DFT results

bixbyite indium sesquioxide, substitutional copper on the indium site (Cu$_\text{In}$), charge 0, spin 1, on the In site with 6 O at a mean 2.18 Å, about S6 symmetry, nucleus: In with 6 O at 2.13 to 2.22 Å, 3.3 Å from the atom with the most spin, mean of 6 alike | r2SCAN on HSE06 geometries | C$_{Q}$(¹¹⁵In) 115 MHz | atomic spin population (Voronoi partitioning) -0.002 electrons
InGaZnO4 (space group P2/m), Zn on Ga's site next to Zn on Ga's site, Ga and Zn ordered in rows, charge 0, spin 1, about C2h symmetry, nucleus: In with 6 O at 2.15 to 2.21 Å, 4.62 Å from the atom with the most spin, mean of 4 alike | r2SCAN on HSE06 geometries | C$_{Q}$(¹¹⁵In) 149 MHz | atomic spin population (Voronoi partitioning) 0.000 electrons